PET-OMat-S (machine-learned potential) gives a neutral P vacancy in MgVPBr (P4/mmm) (32-atom cell, from the pure elements) a defect formation energy of 2.2 eV.